At the optB88-vdW//rev-vdW-DF2 level, N transfer from adsorbed HfNI2 to the Hf/N-terminated HfN(100) surface to give HfI2* and N* (remark: the same calculation in rev-vdW-DF2 missed its lab check) shows an activation energy (E_a) relative to the adsorbed reactant state of 3.09 eV.
At the r²SCAN+rVV10//rev-vdW-DF2 level, HCOOH* → COOH* + H* on Ir(111) with 2.5 nm⁻² of preadsorbed N,N'-dimethylacetamidinate (1.61 nm² cell, Me-amd: N,N'-dimethylacetamidinate) (remark: the same calculation in rev-vdW-DF2 missed its lab check on clean surfaces' barriers) shows an activation energy (E_a) relative to the adsorbed reactant state of 0.60 eV and a reverse barrier referenced to the products adsorbed separately of 1.34 eV.
According to RPBE//rev-vdW-DF2, the dissociation of adsorbed Rh(CH2CHCH2)(CO)2 to adsorbed Rh(CO)2 and CH2CHCH2 on the Rh(111) surface with CO preadsorbed at a coverage of 7.9 nm⁻² (slab area 1.01 × 10⁻¹⁴ cm² per cell) (remark: the barrier may be too high, as the path starts above the reactants' lowest state; the layer rearranges into a higher form than its reference, and a lower one may exist; a lower path may have been missed; the reactant is unbound in this method, so this means little) has an activation energy (E_a) relative to the adsorbed reactant state of 1.37 eV.
At the rev-vdW-DF2 level, the reaction cyclo[CH(O)CHCHCHCHCH]* → cyclo[CCHCH(O)CHCHCH]* + H* on W(110) (remark: this method missed its lab check) shows an activation energy (E_a) relative to the adsorbed reactant state of 0.62 eV.
According to RPBE//rev-vdW-DF2, the reaction (CH3)2NNH2* → CH3N(CH2)NH2* + H* on Ru(0001) precovered with 0.6 p-cymene per nm² (1.59 nm² cell, cymene: p-cymene) has an activation energy (E_a) relative to the adsorbed reactant state of 0.71 eV.
At the optB88-vdW//rev-vdW-DF2 level, the reaction cyclo[C(CH2CH3)(SiCl2)CHCHCHCH]* → cyclo[C(CH2CH3)(SiCl)CHCHCHCH]* + Cl* on Co/Si-terminated CoSi2(110) (remark: the same calculation in rev-vdW-DF2 missed its lab check) shows an activation energy (E_a) relative to the adsorbed reactant state of 0.10 eV.
At the optB88-vdW//rev-vdW-DF2 level, the reaction Ti(CH3)2(Cp)* → Ti(CH3)(Cp)* + CH3* on Si/Ti-terminated C54-TiSi2(131) (axes a < b < c) (remark: the same calculation in rev-vdW-DF2 missed its lab check) shows an activation energy (E_a) relative to the adsorbed reactant state of 0.05 eV.
According to RPBE//rev-vdW-DF2, SiCl4* → SiCl3* + Cl* on Co/Si-terminated CoSi(100) with 1.9 EtCp/nm² preadsorbed (slab area 1.56 × 10⁻¹⁴ cm² per cell) (remark: DFT didn't follow the whole path; the reactant is unbound in this method, so this means little) has an activation energy (E_a) relative to the adsorbed reactant state of 0.75 eV.
According to optB88-vdW//rev-vdW-DF2, Al(N(CH3)2)Br* ⟶ AlBr* + N(CH3)2* over the Al termination of D023-type ZrAl3(110) (remark: the same calculation in rev-vdW-DF2 missed its lab check) has an activation energy (E_a) relative to the adsorbed reactant state of 0.92 eV.
According to r²SCAN+rVV10//rev-vdW-DF2, COOH* dissociation to CO* + OH* on Ni2Al3(10-11)-Al (remark: the same calculation in rev-vdW-DF2 missed its lab check) has an activation energy (E_a) relative to the adsorbed reactant state of 0.63 eV.
At the rev-vdW-DF2 level, the reaction AlH(Cp)* → Al(Cp)* + H* on Al/Ru-terminated RuAl(110) (remark: this method missed its lab check; an adsorbate's ring lies on the surface, and has nearly left its metal; the top lies below the separated reactants or products) shows an activation energy (E_a) relative to the adsorbed reactant state of 0.03 eV.
At the r²SCAN+rVV10//rev-vdW-DF2 level, the reaction Al(N(CH3)2)(acac)* → Al(N(CH3)2)* + acac* on Al/Cu-terminated θ-CuAl2(101) (acac: acetylacetonate) (remark: the same calculation in rev-vdW-DF2 missed its lab check; DFT didn't follow the whole path) shows an activation energy (E_a) relative to the adsorbed reactant state of 1.41 eV.
At the rev-vdW-DF2 level, SiH2I2* → SiH2I* + I* on Si-terminated TaSi2(10-12) with 11.8 Si/nm² preadsorbed (slab area 1.53 × 10⁻¹⁴ cm² per cell) (remark: this method missed its lab check on clean surfaces' barriers) shows an activation energy (E_a) relative to the adsorbed reactant state of 0.32 eV, a reverse barrier referenced to the products adsorbed separately of 1.52 eV and a saddle-point energy with respect to the gaseous reactant of -0.38 eV.
At the rev-vdW-DF2 level, the reaction Ni(CH3C(O)CHC(CH2)O)* → Ni* + CH3C(O)CHC(CH2)O* on Ni/Si-terminated NiSi(010) (axes b < a < c) (remark: this method missed its lab check) shows an activation energy (E_a) relative to the adsorbed reactant state of 0.25 eV.
At the r²SCAN+rVV10//rev-vdW-DF2 level, (CH3)3CN elimination from Mo((CH3)3CN)2(N(CH3)2)2* to Mo((CH3)3CN)(N(CH3)2)2* + (CH3)3CN* on Mo(110) with a CH3 precoverage of 5.7 per nm² (slab area 1.75 × 10⁻¹⁴ cm² per cell) (remark: the same calculation in rev-vdW-DF2 missed its lab check on clean surfaces' barriers; getting through the layer probably has a higher barrier) shows an activation energy (E_a) relative to the adsorbed reactant state of 0.44 eV and a saddle-point energy with respect to the gaseous reactant of -0.54 eV.
According to rev-vdW-DF2, Ni(iPr-amd)2* → Ni(CH3CH(CH2)NC(CH3)NCH(CH3)CH3)(iPr-amd)* + H* on Al/Ni-terminated NiAl(110) in the presence of 3.0 preadsorbed C2H5 per nm² (1.64 nm² cell, iPr-amd: N,N'-diisopropylacetamidinate) (remark: this method missed its lab check on clean surfaces' barriers; the surface itself rearranges) has an activation energy (E_a) relative to the adsorbed reactant state of 1.50 eV.
At the RPBE//rev-vdW-DF2 level, the reaction SiH3N(CH3)2* → SiH2N(CH3)2* + H* on Ru/Si-terminated CsCl-type RuSi(110) precovered with 6.2 CO per nm² (0.97 nm² cell) (remark: the surface itself rearranges; an adsorbed state may be short-lived; the reactant is unbound in this method, so this means little) shows an activation energy (E_a) relative to the adsorbed reactant state of 0.61 eV.
At the optB88-vdW//rev-vdW-DF2 level, the reaction SiHF* → SiH* + F* on Si/Ti-terminated Ti5Si3(0001) (remark: the same calculation in rev-vdW-DF2 missed its lab check; the program warned about an electronic state; the barrier may be too low, as DFT didn't follow the whole path) shows an activation energy (E_a) relative to the adsorbed reactant state of 0.17 eV.
At the optB88-vdW//rev-vdW-DF2 level, the reaction Si(CH3)2(N(C(CH3)(NCH3))(CH3))* → Si(CH3)(N(C(CH3)(NCH3))(CH3))* + CH3* on Co(0001) (remark: the same calculation in rev-vdW-DF2 missed its lab check) shows an activation energy (E_a) relative to the adsorbed reactant state of 0.76 eV.
According to r²SCAN+rVV10//rev-vdW-DF2, the surface reaction SiF2CH3_ads → SiFCH3_ads + F_ads on tetragonal MoSi2(110) terminated by both Mo and Si atoms (remark: the same calculation in rev-vdW-DF2 missed its lab check) has an activation energy (E_a) relative to the adsorbed reactant state of 0.69 eV.